Calculated properties

Formula; System; Method; Remark; Mean cation Bader charge in cation plane 1 [e]; Mean cation Bader charge in cation plane 2 [e]; Mean cation Bader charge in cation plane 3 [e]; Mean cation Bader charge in cation plane 4 [e]; Mean cation Bader charge in cation plane 5 [e]; Mean cation Bader charge in cation plane 6 [e]
shorted capacitor of tetragonal (P4mm) PbTiO₃ (001) on SrO-ended SrRuO₃(001) and under Ir(001); 17 cation planes thick, ending in TiO2, cubic perovskite SrRuO3 and fcc Ir strained to fit the film, abrupt single-domain model, polarized away from the top interface, reached by spontaneous reversal from the opposite polarity, planes counted from the interface that the polarization points away from; r²SCAN+rVV10; not checked against measurements; 2.20; 1.44; 2.30; 1.43; 2.30; 1.43
a shorted capacitor of polar (Pca21) Hf0.5Zr0.5O2 (001) between Mo(110) electrodes; 8 cation planes thick, ordered alloy, bcc Mo strained to fit the film, abrupt single-domain model, polarization counted from cubic fluorite, with Ta in place of the metal of the electrode's first plane at its top interface, polarized toward the top interface, planes counted from the interface that the polarization points away from; r²SCAN+rVV10; not checked against measurements; 2.44; 2.67; 2.67; 2.67; 2.67; 2.67
tetragonal (P4mm) PbTiO₃(001) sandwiched between short-circuited Au(001) electrodes; PbO-terminated film, 17 cation planes, fcc Au electrodes clamped to the film lattice, abrupt monodomain model, planes counted from the interface opposite the one P points toward; r²SCAN+rVV10; "not checked against measurements; the electrode is strained by up to 5.7%"; 1.42; 2.31; 1.44; 2.31; 1.43; 2.31
wurtzite ZnO(0001) slab between two RhAl(110) contacts held at equal potential; abrupt single-domain model, 8 cation planes across the film, CsCl-type RhAl lattice-matched to the film by strain, polarization pointing toward higher plane numbers; r²SCAN+rVV10; "not checked against measurements; the electrode is strained by up to 6.0%"; 1.22; 1.26; 1.26; 1.26; 1.27; 1.27
metal–ferroelectric–metal stack (P4mm PbZr₀.₅Ti₀.₅O₃ (001) film, CoAl (001) electrodes with Co termination, short-circuited); 17 cation planes thick, ending in (Zr,Ti)O2, ordered alloy, CsCl-type CoAl strained to fit the film, abrupt single-domain model, planes counted from the interface that the polarization points away from; r²SCAN+rVV10; not checked against measurements; 2.37; 1.41; 2.46; 1.40; 2.46; 1.40
shorted HfO₂-based FeCAP (Pca21 phase, (111) orientation) with Ag(111) electrodes; 6 cation planes, fcc Ag clamped to the film's in-plane lattice parameter, abrupt single-domain supercell, polarization measured against cubic fluorite, planes numbered from the interface facing the tail of P; r²SCAN+rVV10; "not checked against measurements; the electrode is strained by up to 7.0%; an electrode reconstructed"; 2.61; 2.66; 2.66; 2.66; 2.66; 2.58
a shorted capacitor of polar (Pca21) ZrO2 (001) between Pt(110) electrodes; 8 cation planes thick, fcc Pt strained to fit the film, abrupt single-domain model, polarization counted from cubic fluorite, polarized from bottom to top, with one O moved from the film's outermost layer into the electrode at the bottom interface, one per 80 Å², neutral cell, planes counted from the interface that the polarization points away from; r²SCAN+rVV10; "not checked against measurements; the electrode is strained by up to 5.3%; an electrode reconstructed; the defect may be spread over several sites"; 2.59; 2.68; 2.68; 2.68; 2.68; 2.68
MFM capacitor at V = 0 (film: Pca21 HfO₂ (001), both electrodes: TiN (111) with Ti termination); 8 cation planes thick, rock-salt TiN strained to fit the film, abrupt single-domain model, polarization counted from cubic fluorite, with 1/2 O removed and 1/2 F added for each outermost cation at its top interface, polarized away from the top interface, planes counted from the interface that the polarization points away from; r²SCAN+rVV10; not checked against measurements; 2.14; 2.65; 2.66; 2.66; 2.66; 2.65
MFM capacitor at V = 0 (film: Pca21 Hf₀.₅Zr₀.₅O₂ (001), both electrodes: TiN (111) with Ti termination); 8 cation planes thick, ordered alloy, rock-salt TiN strained to fit the film, abrupt single-domain model, polarization counted from cubic fluorite, with Y in place of all the outermost cations and 1/2 O removed for each outermost cation at its top interface, polarized away from the top interface, planes counted from the interface that the polarization points away from; r²SCAN+rVV10; "not checked against measurements; the film became distorted at an interface"; 2.05; 2.65; 2.67; 2.67; 2.67; 2.65
shorted capacitor of tetragonal (P4mm) BaTiO₃ (001) on SrO-ended SrRuO₃(001) and under Au(001); 17 cation planes thick, ending in TiO2, cubic perovskite SrRuO3 and fcc Au strained to fit the film, abrupt single-domain model, polarized away from the top interface, reached by spontaneous reversal from the opposite polarity, planes counted from the interface that the polarization points away from; r²SCAN+rVV10; not checked against measurements; 2.24; 1.57; 2.30; 1.56; 2.30; 1.56
a shorted capacitor of polar (Pca21) HfO2 (111) between Ru(0001) electrodes; 6 cation planes thick, hcp Ru strained to fit the film, abrupt single-domain model, polarization counted from cubic fluorite, with 1/2 O removed and 1/2 N added for each outermost cation at its top interface, polarized toward the top interface, planes counted from the interface that the polarization points away from; r²SCAN+rVV10; not checked against measurements; 2.57; 2.66; 2.66; 2.66; 2.66; 2.46
a shorted capacitor of polar (Pca21) ZrO2 (111) between Ru(0001) electrodes; 6 cation planes thick, hcp Ru strained to fit the film, abrupt single-domain model, polarization counted from cubic fluorite, polarized from bottom to top, with one O vacancy just under cation plane 3 from the bottom (by its place in the cubic fluorite), on a site that is threefold in the bulk, one per 46 Å², neutral cell, planes counted from the interface that the polarization points away from; r²SCAN+rVV10; not checked against measurements; 2.52; 2.66; 2.66; 2.67; 2.68; 2.47
TiN/Al₀.₆₇Sc₀.₃₃N/TiN stack in short circuit ((0001)-oriented wurtzite film, Ti-terminated (111) electrodes); 8 cation planes thick, ordered alloy with zigzag chains of the rarer cation, rock-salt TiN strained to fit the film, single domain, with Si in place of all the outermost cations at its top interface, polarized toward the top interface, planes counted from the interface that the polarization points away from; r²SCAN+rVV10; "not checked against measurements; the electrode is strained by up to 5.6%"; 2.15; 2.23; 2.23; 2.22; 2.22; 2.23
a shorted capacitor of tetragonal (P4mm) PbZr0.5Ti0.5O3 (001) between VN(001) electrodes; 17 cation planes thick, ending in PbO, ordered alloy, rock-salt VN strained to fit the film, abrupt single-domain model, planes counted from the interface that the polarization points away from; r²SCAN+rVV10; not checked against measurements; 1.31; 2.43; 1.39; 2.45; 1.40; 2.45
short-circuited Ta(110)/Hf₀.₅Zr₀.₅O₂(001)/Ta(110) capacitor with a polar Pca2_1 film; 8 cation planes thick, ordered alloy, bcc Ta strained to fit the film, abrupt single-domain model, polarization counted from cubic fluorite, polarized from bottom to top, with one O moved from the film's outermost layer into the electrode at the bottom interface, one per 79 Å², neutral cell, planes counted from the interface that the polarization points away from; r²SCAN+rVV10; not checked against measurements; 2.30; 2.66; 2.67; 2.67; 2.67; 2.67
wurtzite AlN(0001) slab between two HfN(110) contacts held at equal potential; 8 cation layers thick, HfN (NaCl structure) strained to the film's in-plane lattice, single-domain state, abrupt interfaces, layer 1 on the negative bound-charge side; r²SCAN+rVV10; not checked against measurements; 2.39; 2.40; 2.40; 2.40; 2.40; 2.40
a shorted capacitor of wurtzite Al0.67Sc0.33N (0001) on Al(111) and under Ru(0001); 8 cation planes thick, ordered alloy with zigzag chains of the rarer cation, fcc Al and hcp Ru strained to fit the film, abrupt single-domain model, polarized away from the top interface, planes counted from the interface that the polarization points away from; r²SCAN+rVV10; not checked against measurements; 2.20; 2.23; 2.23; 2.23; 2.23; 2.23
tetragonal P4mm PbZr₀.₅Ti₀.₅O₃(001) slab between two TiN(001) contacts held at the same potential; 16 cation planes thick, ending in (Zr,Ti)O2 below and PbO above, ordered alloy, rock-salt TiN strained to fit the film, abrupt single-domain model, polarized toward the top interface, planes counted from the interface that the polarization points away from; r²SCAN+rVV10; "not checked against measurements; the electrode is strained by up to 5.5%"; 2.42; 1.40; 2.45; 1.40; 2.45; 1.40